First-principles data

Compound  Case  Functional  Remark  Stable charge across the gap of In0.5Ga0.5As [e]
As dangling bond (backed by one Al, one Ga and one In) with added SH near the interface of Al2O3 on As-terminated In0.5Ga0.5As(001)  in In0.5Ga0.5As, 0.8 Å from the lower As-terminated In0.5Ga0.5As(001)/Al2O3 interface (no. 2)  DFT (r2SCAN)  one site in one model; shallow levels aren't counted; a lower structure may be missing; the passivant also bonds to other atoms; includes a wider rearrangement of the stack; a nearby site is lower; a lower state of another sort isn't counted  0.00